DFT results

RbNiO2 [I-42d] by r²SCAN => density 4.59 g/cm³, energy above competing phases 80 meV/atom, cohesive energy 4.02 eV/atom
Sr2MgP2 [Cmc21] by r2SCAN+rVV10 => density 3.26 g/cm³, energy above competing phases -26 meV/atom, cohesive energy 3.80 eV/atom
Pt2In2Te5 [P3m1] by r2SCAN+rVV10 => density 8.36 g/cm³, energy above competing phases 102 meV/atom, cohesive energy 3.69 eV/atom, states at Fermi level 0.11 per eV per atom
CoFe3Te4 [P2/m] by r²SCAN => density 7.38 g/cm³, energy above competing phases 174 meV/atom, cohesive energy 3.45 eV/atom, states at Fermi level 0.45 per eV per atom